First-principles data

* Al2Ga3Y (P-3m1, no. 164), neutral vacancy on the Ga sublattice (14-fold site), supercell size: 36 atoms: r2SCAN average outward breathing displacement of the defect's nearest neighbours -0.003 Å, maximum host-atom displacement 0.036 Å
* ScPS4, neutral S vacancy (site 2 of 4) in a sheet, 36-atom cell: HSE06 (remark: doubtful) ionisation energy 6.6 eV
* CuY2O4 (I4/mmm, no. 139): PBEsol average volume per atom 12 Å^3/atom
* LaY4Se5 (R-3m), (11-20) surface, 8.1 Å film: TM workfunction 2.9 eV